First-principles data

A complex of a Ti atom occupying a Hf lattice site and a C atom occupying an O lattice site in monoclinic HfO2 (P21/c) (charge -1, spin 1/2, on the O site with 4 Hf at a mean 2.20 Å, about C1 symmetry, nucleus: O with 3 Hf at 2.11 to 2.18 Å and 1 Ti at 2.31 Å, 2.55 Å from the atom with the most spin) was studied in DD-PBE0 on HSE06 geometries (remark: this charge is never the stable one), where its isotropic hyperfine parameter a for ¹⁷O equals -27.6 MHz, its ¹⁷O dipolar hyperfine coupling T (A∥ = a_iso + 2T) equals -10.3 MHz, its eQV_zz/h at the ¹⁷O nucleus equals -1.23 MHz and its Voronoi spin population of the atom equals 0.064 electrons.
The reaction Mg-O-H* + Sn(NMe2)4 → Mg-O-Sn(NMe2)3* + HNMe2 (next cycle's ligand exchange; following O-H* + MgCp2 → O-Mg(C5H5)* + CpH and then O-Mg(C5H5)* + H2O → O-Mg(OH)* + CpH; the grafted Mg is bonded to two O and one OH of the surface) on (101) surface of α-cristobalite SiO2 with 4.9 Q³ silanols per nm² (simulation cell of area 1.63 nm²) was studied in r²SCAN+rVV10 (remark: the reference surface relaxed to a lower form; the starting fragment isn't quite the equation's), where its outward dipole moment change Δμ per cell after the reaction step, relative to the surface before it, excluding any gas-phase product equals -0.05 e Å.